DFT results

At the r²SCAN level, CuScZn3 [P21/m, #11] shows a volume of 15.4 Å³/atom. According to r²SCAN, AlNbRu2 [P4/mmm, #123] has a mean Bader basin volume (Ru) of 20.0 Å³, a mean Bader basin volume (Nb) of 12.2 Å³ and a mean Bader basin volume (Al) of 6.0 Å³. At the r²SCAN level, Na2TiF6 [P321] shows a gap slope with pressure of 24.0 meV/GPa, a theoretical gap slope with log volume of -0.83 eV, a theoretical least direct gap slope with log volume of -1.00 eV and a hydrostatic bulk modulus of 34.4 GPa. According to r²SCAN+rVV10, ZnInAlTeSe3 [P1] has a formation energy of -0.76 eV/atom. According to r²SCAN+rVV10, Cl8CsHg2In [P-1, #2] has a mean Bader basin volume (Cs) of 38.8 Å³, a mean Bader basin volume (Hg) of 24.2 Å³, a mean Bader basin volume (In) of 13.7 Å³ and a mean Bader basin volume (Cl) of 30.4 Å³. According to r²SCAN+rVV10, Cs2Po4Pt3 [Fmmm, #69] has a hole mass (along b) of 0.38 m_e, a hole mass (along a) of 0.86 m_e and a hole mass (along c) of 1.1 m_e. At the r²SCAN+U level, CaInMo2O8 [I-4, #82] shows an electrons per atom (filled shells, O 2p) of 4.9 and a band centre from the valence band top (filled shells, O 2p) of -4.26 eV. According to r²SCAN, AuPd6Zr [P4/mmm, #123] has a bulk modulus of 179 GPa. At the r²SCAN+U level, BF5Mn [C2/c, #15] shows a shear modulus of 14.1 GPa, a Young's modulus of 35.4 GPa, a Poisson ratio of 0.26, a density of 2.91 g/cm³, a hydrostatic bulk modulus of 17.8 GPa and a universal anisotropy index of 4.9. At the r²SCAN level, AsNiRh [Pnma, #62] shows a permittivity at 633 nm (ε1) of 3.4 and a permittivity at 633 nm (ε2) of 21. At the r²SCAN level, IrNb4Ru5 [P-1, #2] shows an absorption of a small sphere in water (400 to 700 nm) of 7.0 μm²/μm³ and an absorption of a small sphere in water (700 to 1350 nm) of 2.9 μm²/μm³. At the r²SCAN level, Cs2K3O6Os [C2/m, #12] shows a Neel temperature of 27 K, a mean field temperature of 38 K, a Curie Weiss temperature of 2.3 K, a magnon bandwidth of 30 meV, a fastest magnon speed of 11 km/s and a slowest magnon speed of 3.9 km/s. According to r²SCAN+rVV10, C17H14O6S [P-1, #2] has an electron mass (along a) of 1.7 m_e and an electron mass (at 4° from b) of 9.2 m_e. At the r²SCAN level, PrSi [Pnma, #62] shows a unscreened plasma energy of free electrons of 3.19 eV, a least unscreened plasma energy over polarisations of 2.47 eV, a lowest plasmon of 13.78 eV, a sunlight absorbed by an opaque piece of 53 %, a daylight through a 10 nm film of 27 % and a width of hyperbolic range of 0.00 eV. At the r²SCAN level, Al8LaSr3 [R3m, #160] shows a permittivity at 633 nm (ε1) of -6.8 and a permittivity at 633 nm (ε2) of 20. According to HSE, KMoNbO6 [P3, #143] has a theoretical band gap of 4.71 eV. According to r²SCAN+rVV10, VSe4I [C2/c] has a states at the Fermi level of 0.20 per eV per atom. At the r²SCAN level, As4HfNi2Pd2TiZr [Pm, #6] shows a states at Fermi level with spin-orbit coupling of 0.12 per eV per atom. According to r²SCAN, BFeMn [Cmcm, #63] has a width of hyperbolic range of 0.00 eV and a mean interband ε2 from 800 to 2500 nm of 40. At the HSE level, AlCl6KMg [P-31c, #163] shows a theoretical least direct gap of 6.73 eV and a theoretical band gap with spin-orbit coupling of 6.64 eV. At the GW (G0W0@r²SCAN) level, davidlloydite (Zn3(AsO4)2·4H2O) shows a theoretical least direct gap of 6.49 eV, a quasiparticle weight at valence top of 0.78, a quasiparticle weight at conduction bottom of 0.85, a theoretical band gap with spin-orbit coupling of 6.35 eV and a theoretical least direct gap with spin-orbit coupling of 6.49 eV. According to r²SCAN, NiP2Pd3 [Ibam, #72] has a field gradient Vzz (Ni) of -1.69 ×10²¹ V/m², a field gradient's asymmetry (Ni) of 0.48, a quadrupole coupling size (Ni) of 6.62 MHz, a highest NQR line (Ni) of 3.43 MHz, a field gradient Vzz (P) of -3.69 ×10²¹ V/m² and a field gradient's asymmetry (P) of 0.12. According to r²SCAN, Hf2Rh2Zr3 [C2/m, #12] has a unscreened plasma energy of free electrons of 3.04 eV, a least unscreened plasma energy over polarisations of 2.66 eV, a lowest plasmon of 13.56 eV, a plasmonic quality −ε1/ε2 at 633 nm of 0.03, a sunlight absorbed by an opaque piece of 41 % and a daylight through a 10 nm film of 21 %. At the r²SCAN level, MnNb2Te4 [C2/m, #12] shows a log moment slope with log volume of 0.20 and a hydrostatic bulk modulus of 59.0 GPa.